DFT results

When a defect pair of a Cl atom occupying a C lattice site and a Ga atom occupying a Si lattice site in 4H-SiC (P6_3mc) (4H polytype, charge -1, spin 1/2, on the hexagonal site of C and the hexagonal site of Si, about C1 symmetry, nucleus: Si with 4 C at 1.88 to 1.89 Å and 1 Si at 2.64 Å, 2.64 Å from the atom with the most spin) is calculated with DD-PBE0 on HSE06 geometries, the N↑ − N↓ in the atom's Voronoi cell is 0.055 electrons.
When the recoil ejection of H from the surface of initially clean Ge(100)-p(2×2) (asymmetric dimers) with 1.6 HF/nm² added (1.28 nm² slab at 0 K, H launched at 3.278 eV along the outward normal from 0.15 Å below the top atom, 1 bond to substrate Ge, single run) is calculated with r2SCAN molecular dynamics, the atomic-sphere-projected spin magnetic moment of the hydrogen at 2.28 fs into the trajectory is 0.00 μ_B, the atomic-sphere-projected spin magnetic moment of the hydrogen at 5.35 fs into the trajectory is 0.00 μ_B, the atomic-sphere-projected spin magnetic moment of the hydrogen at 9.99 fs into the trajectory is 0.33 μ_B and the atomic-sphere-projected spin magnetic moment of the hydrogen at 16.62 fs into the trajectory is 0.37 μ_B.